DFT results

When TaHfC2 (P-6m2) is calculated with GGA-PBE, the DOS within ~0.4 eV of E$_{F}$ is 0.376 states/eV per atom.
We ran GGA-PBE on Hf5N5O2 (C2/m) and found that its DOS within ~0.4 eV of E$_{F}$ is 0.110 states/eV per atom.
We ran PBE+D3(BJ) on Ga (Fmmm) and found that its DOS within ~0.4 eV of E$_{F}$ is 0.349 states/eV per atom.
When Re$_{2}$MoO$_{9}$ (I4/mmm) (I4/mmm ordering, 56% unlike pairs) is calculated with r²SCAN, the DOS within ~0.4 eV of E$_{F}$ is 0.189 states/eV per atom.
We ran r²SCAN on Ge$_{2}$Au$_{2}$Te$_{5}$ (P$\bar{3}$m1) (P$\bar{3}$m1 ordering, 29% unlike pairs) and found that its DOS within ~0.4 eV of E$_{F}$ is 0.403 states/eV per atom.
When Nb$_{2}$ZrMoO$_{8}$ (Pmm2) is calculated with GGA-PBEsol (remark: doubtful), the DOS within ~0.4 eV of E$_{F}$ is 0.850 states/eV per atom, the largest single-site spin moment (m$_{max}$) is 0.000 Bohr magnetons and the spin polarisation near the Fermi level is -41.16 %.
When Fe$_{3}$Ni$_{3}$O$_{8}$ (Imm2) is calculated with GGA-PBEsol (remark: doubtful), the DOS within ~0.4 eV of E$_{F}$ is 0.577 states/eV per atom, the spin polarisation near the Fermi level is -85.85 % and the largest single-site spin moment (m$_{max}$) is 3.120 Bohr magnetons.
When RuTa3O8 (Cm) (at 6 GPa) is calculated with rev-vdW-DF2, the DOS within ~0.4 eV of E$_{F}$ is 0.139 states/eV per atom.
When FeSbS$_{4}$ (Cm) (+2.25% [010]/[001] shear strain) is calculated with PBE+D3(BJ), the DOS within ~0.4 eV of E$_{F}$ is 0.751 states/eV per atom, the largest single-site spin moment (m$_{max}$) is 1.865 Bohr magnetons, the total energy per atom referenced to zero strain is 0.218 meV per atom and the shear stress is 0.155 GPa.
When TaTi2C2Si (P-6m2) (+1.6% uniaxial strain along [11-20]) is calculated with DFT-LDA, the DOS within ~0.4 eV of E$_{F}$ is 0.350 states/eV per atom, the total energy per atom referenced to zero strain is 2.026 meV per atom and the uniaxial stress σ (positive in tension) is 4.095 GPa.
We ran r2SCAN+rVV10 on Ta$_{3}$CN$_{2}$ (Amm2) and found that its DOS within ~0.4 eV of E$_{F}$ is 0.225 states/eV per atom.
We ran LAK on HfTaNbC$_{3}$ (P3m1) and found that its DOS within ~0.4 eV of E$_{F}$ is 0.257 states/eV per atom.